formula, symmetry, method, result
YSeF, #187, DFT-PBEsol, elastic-constant Debye temperature TD 376.6 K
SrCu2O3 (strontium copper oxide), #65, DFT-PBEsol, lowest Γ-point phonon frequency excluding acoustic modes (imaginary reported as negative) 104.0 cm^-1